First-principles data

## C₂H₄ on the bare AlN(101̄0) surface, adsorbed without dissociation, 1.08/nm²
ωB97M-V//r2SCAN+rVV10 results
remark: not checked against measurements
binding energy to the surface (negative if bound): -1.70 eV

## near-interface Si dangling bond with two Si and one Ge back-bonds at SiO₂ on Si-strained Si₀.₇₅Ge₀.₂₅(110), 0.9 Å from interface 2 on the Si₀.₇₅Ge₀.₂₅ side
HSE results
remark: one site in one model; this method failed its lab check on Si and SiC
spacing of the (q/q−1) and (q+1/q) charge transition levels, U_eff = ε(q/q−1) − ε(q+1/q), at q = 0: 0.93 eV

## reaction 1/2 [RuCl2(CO)3]2(g) → Ru(s) + Cl2(g) + 3 CO(g)
ωB97M(2) with measured sublimation enthalpies results
remark: the same calculation in ωB97M-V missed its lab check
298 K reaction enthalpy: 4.51 eV

## free-standing HfO₂ slab (parent phase: monoclinic P21/c, orientation: (1̄11), cation layers: 3), 4 O replaced by 2 F apiece on each surface per 44 Å² cell
r2SCAN+rVV10 results
remark: not checked against measurements; the k-mesh can miss a band edge
average ionization potential of the two surfaces: 10.08 eV
E_vac − E_CBM averaged over both faces: 4.89 eV
theoretical E_gap (counting any surface states): 5.2 eV

## aqueous reaction of water with the SiO₂ model cluster Si(OSiH₃)(OH)F-OSiH₃ that breaks the Si–O bond, associative route in pure H₂O, 3 explicit waters in addition to the reactants
ωB97M-V/C-PCM//B3LYP-D4 results
remark: this method missed its lab check; the change with temperature is unreliable
lg(k/s⁻¹) per bond from Eyring theory in pure H2O at 80 °C: 1.1
lg(k/s⁻¹) per bond from Eyring theory in pure H2O at 160 °C: 1.6

## ZrAl (space group Cmcm, No. 63), Zr interstitial
RPBE + transition-state theory with r2SCAN vibrations results
remark: the same calculation in r2SCAN missed its lab check on diffusion in compounds; its lowest form is Zr on Al's site plus Al interstitial
lg D of the migrating defect in the [010] direction (b axis), D in cm² s⁻¹, 300 °C: -12.9

## bond scission in CH₃N* yielding CH₃* + N* on Si-terminated HfSi(210) (axes chosen so that b < c < a)
rev-vdW-DF2 results
remark: this method missed its lab check
E_a from the adsorbed reactant: 1.67 eV

## monoclinic (P21/c) Hf0.5Zr0.5O2 with Mn on 9.38% of the cation sites and compensating vacancies on 4.69% of the O sites, stress-free, one quasi-random Zr15Hf14Mn3O61 cell
GGA-PBEsol results
one third of the trace of the static dielectric tensor at fixed strain: 19.0
lowest eigenvalue of the clamped static dielectric tensor: 16.7
intermediate principal static κ at fixed strain: 19.9
ε_max^S (static, largest principal value): 20.4

## am-InGaZnO₄, In atom (bonded to 4 O and 1 H; to 5 O without the defect; 2.19 Å from the defect) at an O vacancy holding two H (charge 0; as two H on metals; the missing O was bonded to 1 In, 1 Ga and 1 Zn; nearest metals Ga at 1.8 Å, Zn at 2.2 Å, In at 2.3 Å, Zn at 2.8 Å and Ga at 3.6 Å)
r²SCAN results
remark: such values missed their lab check, which had only other elements; a learned potential made the glass; includes a lasting rearrangement of the glass
indium-115 quadrupolar coupling C_Q: -362 MHz
electric-field-gradient (EFG) asymmetry η: 0.39

## freestanding anatase-phase (I41/amd) TiO₂ nanosheet with (101) faces and 4 cation layers, 2 by 1 cell, each surface having taken up 5 H₂O for every 39 Å²
r2SCAN+rVV10 results
remark: not checked against measurements
cation interlayer distance d_1,2, counted from the surface and averaged over the two sides of the slab: 3.514 Å
cation interlayer distance d_2,3, counted from the surface and averaged over the two sides of the slab: 3.499 Å

## gas-phase dissociative ionization e⁻ + GeMe2(NH2) → GeMe(NH2) + CH3⁺ + 2 e⁻
B2GP-PLYP-D3(BJ)//ωB97X-D3(BJ) results
remark: not checked against measurements
thermochemical threshold at 0 K: 11.23 eV

## the reaction NH2CH2CH2N* → NHCH2CH2N* + H* on Al/Ni-terminated NiAl(110)
RPBE//rev-vdW-DF2 results
E_a from the adsorbed reactant: 1.19 eV